Simulation summary

formula  symmetry  case  functional  result
Ta3NbV4O20  Pm  -  r²SCAN  crystal density 4.18 g/cm^3; decomposition energy (negative if stable) 0 meV atom⁻¹; cohesive energy 6.58 eV per atom
zircon-type ScVO4  I41/amd  -  r2SCAN+rVV10, without spin-orbit coupling, over all directions  CBM effective mass 1.14 mₑ
Y6MnTe2  P-62m  -  r²SCAN  elongation of the equilibrium crystal shape 1.46; Wulff shape flatness 1; surface area fraction of the dominant form on the equilibrium crystal shape 60 %; Wulff-shape surface energy Σγ_hkl A_hkl/ΣA_hkl 0.79 J m-2; formation energy E_f of 5 nm NPs -0.532 eV per atom; sphericity Ψ of the equilibrium particle shape 0.92
LaIr2  Fd-3m  (110) surface  r²SCAN  γ_surf 1.77 J m-2
ZrTa5C5  C2/m  (010) surface  r²SCAN  E_vac − EF 3.53 eV
BaZn2O3  Immm  -  HSEsol  calculated min. direct gap 3.74 eV; crystal density 6.80 g/cm^3; decomposition energy (negative if stable) 24 meV atom⁻¹
Y4Zr3O12  P-1  -  HSE06  calculated bandgap 5.83 eV
Tl2ThTe3(001) surface  C2/m  -  r2SCAN+rVV10  γ_surf 0.30 J m-2
AlTi3N4  Pm-3m  -  r2SCAN+rVV10  crystal density 5.10 g/cm^3; decomposition energy (negative if stable) 165 meV atom⁻¹; cohesive energy 6.48 eV per atom; density of states at the Fermi energy 0.36 per eV per atom
Na2Y2(PO4)2(SO4)  Cc  -  r²SCAN  net magnetic moment μ 0.00 μB/atom
ZrCoSn  P-62m  -  r²SCAN  crystal density 8.43 g/cm^3; decomposition energy (negative if stable) 22 meV atom⁻¹; cohesive energy 4.97 eV per atom; density of states at the Fermi energy 0.22 per eV per atom
wurtzite GaN  P63mc  anion: N  r²SCAN  hydrolysis reaction energy ΔE for NH3 generation -0.59 eV per H₂O
Y15MnO16(O2)8  Cm  (20-1) surface  r²SCAN  γ_surf 1.05 J m-2
Al4C2SeS  I-4  Ca substituting for Al (Ca_Al)  r2SCAN, against HSE06's band edges  acceptor transition level relative to the valence band maximum 1.67 eV; deepest defect level measured from the nearest band edge 0.62 eV; peak emission energy Eem of the defect 1.33 eV; defect capture barrier Eb (classical) 1.33 eV
Y3BiS6  P21/m  -  DD-r2SCANH with spin-orbit coupling  calculated bandgap 2.27 eV
Bi2Sn2S5  P-3m1  -  HSE06  calculated bandgap 0.69 eV